B8O (Cm, monoclinic) was studied in r²SCAN (remark: signs depend on the cell's orientation), where its frequency-doubling coefficient d33 equals -7.00 pm/V, its frequency-doubling coefficient d32 equals 5.95 pm/V, its frequency-doubling coefficient d12 equals -2.66 pm/V, its frequency-doubling coefficient d13 equals 2.23 pm/V, its frequency-doubling coefficient d11 equals 1.06 pm/V and its frequency-doubling coefficient d31 equals 0.01 pm/V. Within HSE06 + SOC, electron carriers in RbBe2BO3F2 (R32, rhombohedral) is found to have a maximum S²σ/τ at room temperature of 3.1 ×10¹⁰ W/(m K² s), a maximum S²σ/τ at 600 K of 8.7 ×10¹⁰ W/(m K² s) and a maximum S²σ/τ at 900 K of 16 ×10¹⁰ W/(m K² s).